DFT results

Cu2SiSeS2 (Imm2), Cu-site vacancy (V_Cu), in the growth that favours it most / r2SCAN with HSE06 band edges / ΔHf (EF = E_VBM + Eg/2) 0.26 eV
zuktamrurite (iron diphosphide), Si substitutional on P (Si_P), in the growth that favours it most / r2SCAN with HSE06 band edges / ΔHf (EF = E_VBM + Eg/2) 1.01 eV
Sn(SO3)2 (tin(IV) sulfite) (P21/c), O self-interstitial (O_i), in the growth that favours it most / r2SCAN with HSE06 band edges (remark: further charges may be stable) / ΔHf (EF = E_VBM + Eg/2) 0.05 eV
Cs2ZrF6 (cesium hexafluorozirconate) (P-3m1), H at an interstitial site (H_i), in the growth that favours it most / r2SCAN with HSE06 band edges / ΔHf (EF = E_VBM + Eg/2) 0.71 eV
MgCdTe2 (P3m1), Li on Mg's site, in the growth that favours it most / r2SCAN+rVV10 with HSE06 band edges / ΔHf (EF = E_VBM + Eg/2) 0.17 eV
AgTaO3 (silver tantalate) (R-3c), H at an interstitial site (H_i), in equilibrium with the phases into which the crystal would decompose / r2SCAN with HSE06 band edges (remark: further charges may be stable) / ΔHf (EF = E_VBM + Eg/2) 0.87 eV
Ba3SnP3 (P21/c), Ba vacancy, site 4e at 0.23 0.57 0.2, in the growth that favours it most / r2SCAN+rVV10 with HSE06 band edges (remark: further charges may be stable) / ΔHf (EF = E_VBM + Eg/2) 0.78 eV
Cu2InAlTe4 (copper indium aluminum telluride) (I-4), H at an interstitial site (H_i), in the growth that favours it most / r2SCAN+rVV10 with HSE06 band edges / ΔHf (EF = E_VBM + Eg/2) 1.64 eV
ZnSeO3 (zinc selenite) (Pnma), C substitutional on O (C_O), site 8d at 0.19 0.08 0.37, in the growth that favours it most / r2SCAN with HSE06 band edges (remark: further charges may be stable) / ΔHf (EF = E_VBM + Eg/2) 7.04 eV
AgIn5Se8 (silver indium selenide) (P-42m), Ag-site vacancy (V_Ag), in the growth that favours it most / r2SCAN+rVV10 with HSE06 band edges (remark: further charges may be stable) / ΔHf (EF = E_VBM + Eg/2) 0.78 eV
BaMo4O8(PO4)2 (I-42m), C substitutional on O (C_O), site 8i at 0.13 0.13 0.59, in the growth that favours it most / r2SCAN with HSE06 band edges (remark: further charges may be stable) / ΔHf (EF = E_VBM + Eg/2) 3.65 eV
In3GaO6 (indium gallium oxide) (Ia-3), Co substitutional on Ga (Co_Ga), in the growth that favours it most / r2SCAN with HSE06 band edges / ΔHf (EF = E_VBM + Eg/2) 0.55 eV